We ran r2SCAN meta-GGA on La$_{4}$PTe$_{2}$S [P2/m, no. 10] and found that its Debye temperature (elastic) is 264.1 K.

When Cs$_{2}$SCl$_{4}$Br$_{2}$ [I4/mmm, no. 139] is calculated with GGA-PBEsol, the Debye temperature (elastic) is 144.0 K.

We ran r2SCAN meta-GGA on HfZr3S6Se2 [R-3m] and found that its Debye temperature (elastic) is 289.7 K.

When RhAg3Cu4 [P2/m] is calculated with GGA-PBEsol, the Debye temperature (elastic) is 316.2 K.

We ran DFT-LDA on ZnGeSe [P3m1] and found that its Debye temperature (elastic) is 296.7 K.

When Ca$_{3}$CoO [Pm-3m, no. 221] is calculated with r2SCAN meta-GGA (remark: doubtful), the Debye temperature (elastic) is 386.1 K.

When La$_{4}$Au$_{3}$Ge [Pmm2, no. 25] is calculated with HSE06 hybrid DFT, the Debye temperature (elastic) is 153.2 K.

When TiTaCr [Imma] is calculated with HSE06 hybrid DFT, the Debye temperature (elastic) is 345.3 K.

We ran GGA-PBEsol on trirutile ZnTa$_{2}$O$_{6}$ and found that its Debye temperature (elastic) is 468.7 K.

When SrCa$_{2}$N$_{2}$ [P-3m1, no. 164] is calculated with WC, the Debye temperature (elastic) is 388.5 K.

We ran PET-OMat-S (machine-learned potential) on SnSi$_{5}$Ge$_{6}$ [C222, no. 21] and found that its Debye temperature (elastic) is 389.1 K.

When 3R-CaGe2 [R-3m] is calculated with DFT-LDA, the Debye temperature (elastic) is 360.5 K.

We ran r2SCAN+rVV10 on IrGeTe4 [P2/m] and found that its Debye temperature (elastic) is 224.5 K.

When PdIn [C2/m] is calculated with MACE-MPA-0 (machine-learned potential), the Debye temperature (elastic) is 246.5 K.

When PtZn$_{7}$Cd [Fmm2, no. 42] is calculated with r2SCAN meta-GGA, the Debye temperature (elastic) is 217.8 K.

When Ti3TaC3 [Cmcm] is calculated with GGA-PBEsol, the Debye temperature (elastic) is 647.1 K.

When TiCoPtZn [F-43m, no. 216] is calculated with GAM (remark: not the ground state), the Debye temperature (elastic) is 361.2 K.

When Rh$_{2}$Pt$_{7}$ [Fmmm, no. 69] (lattice parameters set to Co$_{2}$Pt$_{7}$ values) is calculated with r2SCAN meta-GGA, the Debye temperature (elastic) is 290.1 K.

When Fe$_{2}$Rh$_{5}$Pd [I4/mmm, no. 139] is calculated with MACE-MPA-0 (machine-learned potential), the Debye temperature (elastic) is 448.9 K.

When TaV2Ni6Hg3 [Cmmm] is calculated with r2SCAN meta-GGA, the Debye temperature (elastic) is 296.7 K.

We ran PBEsol+D3(BJ) on Li$_{2}$CdSnS$_{4}$ [I-42m, no. 121] and found that its Debye temperature (elastic) is 245.4 K.

When YIrGe$_{2}$ [Cmcm, no. 63] is calculated with GGA-PBEsol, the Debye temperature (elastic) is 238.9 K.

We ran GGA-PBEsol on K$_{3}$Rb$_{3}$H$_{4}$Cl$_{2}$ [C2, no. 5] and found that its Debye temperature (elastic) is 217.9 K.

We ran PET-OMat-S (machine-learned potential) on TaFeNi$_{2}$ [P4/mmm, no. 123] and found that its Debye temperature (elastic) is 424.1 K.